DFT results

1. SrAlTaO5 [C2/c], at 300 K: r²SCAN lattice thermal conductivity along the a axis within a single 100 nm grain 3.4 W/mK, intragrain lattice thermal conductivity along b for a grain size of 100 nm 2.3 W/mK, lattice contribution to the thermal conductivity along c within one grain of size 100 nm 3.7 W/mK
2. GaMg₂CuS₄ [I-42m, #121]: r²SCAN stiffness matrix element C11 89.5 GPa, stiffness matrix element C12 59.9 GPa, stiffness matrix element C13 59.2 GPa, stiffness matrix element C33 96.3 GPa, stiffness matrix element C44 34.9 GPa, stiffness matrix element C66 42.1 GPa
3. SnHgRb₂Te₄ [I-42m, #121], holes: r2SCAN + SOC (remark: The undoped crystal's own electrons and holes change the coefficient by 10 μV/K or more up to 10¹⁸ per cm³ at 600 K and up to 10¹⁹ at 900 K, and the second set's often at heavier doping and lower temperature too. Those values, of which some even have their sign reversed, hang on the gap, and on giving electrons and holes the same relaxation time. r2SCAN usually makes a gap too narrow. HSE06 gives these bands a gap of 1.00 eV) (S²σ/τ)_max at T = 300 K subject to abs(S) ≥ 100 μV/K 7.2 ×10¹⁰ W/(m K² s)
4. samarium ditelluride (SmTe₂) [P4/nmm, #129]: r2SCAN+rVV10 closest Te–Te contact distance 3.16 angstrom, shortest Sm–Te distance 3.22 angstrom